First-principles data

| Crystal | Space group | Functional | Heat of formation [eV per atom] |
|---|---|---|---|
| Ge5Si7 | P3m1, #156 | GGA-PBEsol | 0.02 |